Formula, Symmetry, System, Theory, Remark, Result
SnSe, -, sheet, PBEsol, -, E_vac − E_VBM 4.18 eV
alpha-SnO, -, "Al-for-Sn substitution, 1 in 16", LDA, -, average DOS within approximately ±0.4 eV of the Fermi level 0.088 states/eV per atom
MoAl5, R-3c, "neutral Mo antisite on the Al site (next to 10 Al and 2 Mo), 48-atom cell, Al-rich", PET-OMAD-S (machine-learned potential), -, E_form 2.03 eV
ZrSSe, P63mc, -, GFN1-xTB (tight binding), doubtful: it relaxed to a cell whose proportions differ from the given one's by over 8%, average DOS within approximately ±0.4 eV of the Fermi level 0.584 states/eV per atom
Sn3SiO8, P2/m, -, optB88-vdW, -, effective mass of electrons 0.20 m_0
Cd2SSe, R3m, "neutral Cd vacancy defect (next to 3 S and 1 Se), 28-atom cell", PBEsol, doubtful, total magnetic moment per cell 0.468 μ_B; largest atomic spin magnetic moment 0.036 μ_B
CuAu3, Pm-3m, "(111) surface, 4.6 Å film", MACE-MPA-0 (machine-learned potential), -, γ_surf 0.72 J m⁻²
Hf4CN3, C2/m, -, r2SCAN, -, V/N 11.7 A^3/atom
InN, -, "(10-10) film, about 12 Å thick, with Ga for the outermost In", PBEsol, -, nearest-neighbor distance averaged over all atoms 2.036 angstrom; height difference Δz between the highest and lowest atoms 9.734 angstrom; nearest-neighbour distance from a substitution site to the rest of the slab 1.820 angstrom
BiSbSeTe2, R3m, "sheet, 3 layers", PBE+D3(BJ), -, nearest-neighbor distance averaged over all atoms 3.014 angstrom; height difference Δz between the highest and lowest atoms 26.91 angstrom; mean interlayer d-spacing 9.883 angstrom
PbSiGe2, Pmn21, "(100) face, 8.4 Å film", PBE, -, calculated E_gap 0.19 eV
B3N2P, P3m1, "neutral P vacancy defect, 24-atom cell, from the pure elements", MACE-MPA-0 (machine-learned potential), -, E_form -0.16 eV
Cs2KRbS6, Cm, "(010) face, 15.3 Å film", PBEsol, -, γ_surf 0.23 J m⁻²
SnGeO4, P-421m, -, PBE0@PBE, -, calculated E_gap 3.12 eV
InAlPAs, Pmm2, "Si-for-P substitution, 1 in 8", PBEsol, doubtful, ΔE_sub 1.91 eV
TiGe2O6, C2, "(001) face, 5.9 Å film", optB88-vdW, -, E_vac − E_VBM 8.06 eV